Calculated properties

Al2S3 in R-3c, electrons
functional: r2SCAN with spin–orbit coupling
(S²σ/τ)_max at T = 600 K subject to abs(S) ≥ 100 μV/K: 16 ×10¹⁰ W/(m K² s)
(S²σ/τ)_max at T = 900 K subject to abs(S) ≥ 100 μV/K: 39 ×10¹⁰ W/(m K² s)

N₃O₁₁RbU in R3̄c
functional: r2SCAN
F_vib(50 K): 93 meV per atom
F_vib(100 K): 89 meV per atom
F_vib(200 K): 74 meV per atom
F_vib(298 K): 52 meV per atom
F_vib(600 K): -46 meV per atom
F_vib(1000 K): -227 meV per atom